Simulation summary

HSEsol run on SbSBr, freestanding sheet, in the NiSBr lattice (remark: doubtful: this k-mesh is coarse for a metal) finished: E_vac − E_F = 5.7 eV